{"compound": "melt-quenched amorphous Si0.6Mg0.4O1.6", "method": "r2SCAN meta-GGA", "remark": "a learned potential made the glass", "dielectric constant κ (static)": 6.13}
{"compound": "melt-quenched amorphous In0.37Sn0.29Mg0.18Ga0.16O1.55", "method": "r2SCAN meta-GGA", "remark": "a learned potential made the glass", "dielectric constant κ (static)": 14.6}
{"compound": "amorphous Fe62Co20Ta18", "method": "r2SCAN meta-GGA", "remark": "a learned potential made the glass", "mass density ρ_m [g/cm3]": 10.25, "mean bond length [angstrom]": 2.638, "energy of formation [eV per atom]": 0.0839}
{"compound": "melt-quenched amorphous Sb0.37Se0.34Ge0.29", "method": "r2SCAN+rVV10", "remark": "a learned potential made the glass", "mass density ρ_m [g/cm3]": 5.375, "Young's modulus [GPa]": 32.4, "average coordination number Z": 3.03, "mean bond length [angstrom]": 2.633, "energy of formation [eV per atom]": -0.0282}
{"compound": "melt-quenched amorphous LaGaOx (La:Ga = 60:40)", "method": "r2SCAN with HSE06's shift", "remark": "a learned potential made the glass", "calculated optical band gap (Tauc) [eV]": 4.53, "index of refraction (n) for 633 nm light": 1.996}
{"compound": "melt-quenched amorphous silicon boron oxynitride (Si0.62B0.38O0.868N0.628)", "method": "r2SCAN meta-GGA", "remark": "a learned potential made the glass", "dielectric constant κ (static)": 4.70}
{"compound": "melt-quenched amorphous S0.4As0.23Sb0.23Ge0.14", "method": "r2SCAN with HSE06's shift", "remark": "a learned potential made the glass", "index of refraction (n) for 1550 nm light": 3.163}
{"compound": "melt-quenched amorphous Hf0.62Al0.3Ta0.08O1.89", "method": "r2SCAN with HSE06's shift", "remark": "a learned potential made the glass", "calculated optical band gap (Tauc) [eV]": 5.29, "index of refraction (n) for 633 nm light": 2.003}
{"compound": "amorphous Co63Fe20B17", "method": "r2SCAN meta-GGA", "remark": "a learned potential made the glass", "mass density ρ_m [g/cm3]": 8.177, "average coordination number Z": 12.3, "mean bond length [angstrom]": 2.444, "energy of formation [eV per atom]": 0.0262}
{"compound": "amorphous Ge17Te83", "method": "r2SCAN+rVV10", "remark": "a learned potential made the glass", "mass density ρ_m [g/cm3]": 5.494, "Young's modulus [GPa]": 19.0, "average coordination number Z": 2.50, "mean bond length [angstrom]": 2.744, "energy of formation [eV per atom]": 0.0920}
{"compound": "amorphous As41Te40.1S18.9", "method": "r2SCAN+D3", "remark": "a learned potential made the glass", "ΔE_f [eV per atom]": 0.0631}
{"compound": "melt-quenched amorphous Ga0.43Sn0.26In0.25W0.06O1.72", "method": "r2SCAN with HSE06's shift", "remark": "a learned potential made the glass", "calculated optical band gap (Tauc) [eV]": 3.05, "index of refraction (n) for 633 nm light": 1.993}
{"compound": "melt-quenched amorphous Sn0.57Si0.25W0.18O2.18", "method": "r2SCAN meta-GGA", "remark": "a learned potential made the glass", "dielectric constant κ (static)": 10.6}
{"compound": "melt-quenched amorphous Sn0.46In0.27Al0.16Zn0.11O1.68", "method": "r2SCAN with HSE06's shift", "remark": "a learned potential made the glass", "calculated optical band gap (Tauc) [eV]": 2.39, "index of refraction (n) for 633 nm light": 2.033}
{"compound": "melt-quenched amorphous hafnium aluminum oxynitride (Hf0.89Al0.11O0.912N0.688)", "method": "r2SCAN meta-GGA", "remark": "a learned potential made the glass", "dielectric constant κ (static)": 21.4}
{"compound": "melt-quenched amorphous Al0.48Hf0.28Si0.24O1.76", "method": "r2SCAN meta-GGA", "remark": "a learned potential made the glass", "dielectric constant κ (static)": 8.98}